{"compound": "intermediate in the aqueous oxidation of the Si-H bond of SiH(SiH3)2-H (a cluster model of silicon) by H2O2", "system": "6 further explicit waters, etchant at 1 mol/L, multistep oxidation; at this point: adduct", "method": "B3LYP-D4/C-PCM", "d(Si–H) for the bond to the leaving group [Å]": 1.554, "Si–O distance to the incoming group [Å]": 2.076, "new bond–leaving group bond angle [°]": 174}
{"compound": "first transition state in the aqueous oxidation of the Si-H bond of SiH2(OH)-H by H2O2", "system": "3 further explicit waters, etchant at 1 mol/L, multistep oxidation; at this point: Si-O forms and 2 H transfers", "method": "B3LYP-D4/C-PCM", "d(Si–H) for the bond to the leaving group [Å]": 1.493, "imaginary frequency magnitude [cm-1]": 449, "forming Si–O bond distance [Å]": 1.910, "angle between the incoming and leaving groups at the reaction center [°]": 88}
{"compound": "the gas-phase insertion SiH(CH3)3 + SiCl2 → CH3Si(CH3)2SiHCl2", "method": "ωB97X-D3(BJ)", "r(Si···H) in the product (cleaved bond) [Å]": 3.30, "Mayer's bond order for the ruptured silicon-hydrogen bond in the reaction product": 0.00, "Si-Si distance (new bond in the product) [Å]": 2.32, "Si-Si Mayer bond order (new bond in the product)": 0.89, "new Si–H bond length in the product [Å]": 1.48, "BO_Mayer(Si–H) of the new bond in the product": 0.94}
{"compound": "the third transition state in the aqueous oxidation of the Si-H bond of SiF3-H by H2O2 with F⁻", "system": "3 further explicit waters, etchant at 1 mol/L, its parts already together, multistep oxidation; at this point: Si-O breaks", "method": "B3LYP-D4/C-PCM", "d(Si–H) for the bond to the leaving group [Å]": 1.476, "imaginary frequency magnitude [cm-1]": 74}
{"compound": "first transition state in the aqueous oxidation of the Si-H bond of Si(SiH3)2(OH)-H (a cluster model of silicon) by H2O2", "system": "3 further explicit waters, etchant at 1 mol/L, multistep oxidation; at this point: Si-O forms and H transfer", "method": "B3LYP-D4/C-PCM", "d(Si–H) for the bond to the leaving group [Å]": 1.543, "imaginary frequency magnitude [cm-1]": 280, "forming Si–O bond distance [Å]": 2.001, "angle between the incoming and leaving groups at the reaction center [°]": 174}
{"compound": "gas-phase ligand-exchange TS for SiHCl2CH2CH3 + Zn(C2H5)2 → SiCl2(CH2CH3)2 + ZnH(C2H5)", "system": "on the S = 0 spin surface", "method": "ωB97X-D3(BJ)", "length of the breaking Si–H bond [Å]": 1.61, "breaking-bond Si-H MBO": 0.52, "length of the breaking Zn–C bond [Å]": 2.16, "breaking-bond Zn-C MBO": 0.41, "forming Si–C bond length [Å]": 2.19, "Mayer bond order of the incipient Si···C bond": 0.64}
{"compound": "second transition state in the aqueous oxidation of the Si-H bond of Si(SiH3)(OH)2-H (a cluster model of silicon) by peracetic acid with HF", "system": "3 further explicit waters, etchant at 1 mol/L, its parts already together, multistep oxidation; at this point: H-O forms, Si-H breaks, O-O breaks and 4 H transfers", "method": "B3LYP-D4/C-PCM", "d(Si–H) for the bond to the leaving group [Å]": 1.583, "imaginary frequency magnitude [cm-1]": 583}
{"compound": "product complex of the gas-phase reaction MoH2Cp2 + Si(OH)3(Si(OH)3) → MoH(Si(OH)3)Cp2 + SiH(OH)3", "system": "singlet; second reactant: a molecular model of an oxygen vacancy, which is an Si-Si bond; surface modeled: silica", "method": "ωB97X-D3(BJ)", "Si–H distance (bond formed in the reaction) [Å]": 1.47, "Mayer bond order of the Si–H bond formed in the reaction": 0.96}
{"compound": "second transition state in the aqueous cleavage of the Si-H bond of Si(SiH3)2(OH)-H (a cluster model of silicon) by F⁻ with NH4⁺", "system": "3 further explicit waters, etchant at 1 mol/L, its parts already together, associative path; at this point: Si-H breaks and H transfer", "method": "B3LYP-D4/C-PCM", "d(Si–H) for the bond to the leaving group [Å]": 1.953, "imaginary frequency magnitude [cm-1]": 916}
{"compound": "abstraction reaction SiH(CH3)3 + NH2 → Si(CH3)3 + NH3 in the gas phase", "method": "ωB97X-D3(BJ)", "bond length r(Si–H) (reactant 1, reacting bond) [Å]": 1.49, "Mayer bond order (MBO) of the reactive Si–H bond in the first reactant": 0.94, "first reactant's Hirshfeld charge on silicon [e]": 0.36}
{"compound": "the gas-phase ligand exchange SiHCl(CH3)2 + BH3 → SiH2ClCH3 + BH2CH3", "method": "ωB97X-D3(BJ)", "distance between the newly bonded Si and H atoms in the first product [Å]": 1.48, "first-product Mayer bond order for the newly created Si–H bond": 0.95, "Hirshfeld charge of Si in the first product [e]": 0.35, "d(B–C) of the new bond in the second product [Å]": 1.56, "Mayer bond order (MBO) of the newly formed B–C bond in the second product": 1.16, "Hirshfeld charge of the boron atom in the second product [e]": 0.18}
{"compound": "intermediate in the aqueous oxidation of the Si-H bond of Si(SiH3)3-H (a cluster model of silicon) by HO2⁻", "system": "1 further explicit water, etchant at 1 mol/L, multistep oxidation; at this point: adduct", "method": "B3LYP-D4/C-PCM", "d(Si–H) for the bond to the leaving group [Å]": 1.590, "Si–O distance to the incoming group [Å]": 1.926, "new bond–leaving group bond angle [°]": 174}
{"compound": "second intermediate in the aqueous cleavage of the Si-H bond of Si(SiH3)2F-H (a cluster model of silicon) by NH2O⁻", "system": "3 further explicit waters, etchant at 1 mol/L, associative path; at this point: adduct", "method": "B3LYP-D4/C-PCM", "d(Si–H) for the bond to the leaving group [Å]": 1.532}